Simulation summary

crystal, space group, functional, remark, mixing enthalpy with respect to P2/m MgPb₄SnS₆ and P2/m MgPb₄SnSe₆ [meV/atom]
MgPb₄SnSe₄S₂, "P2/m, #10", PBE, doubtful: the cell and its end members may not have kept one structure, 9.575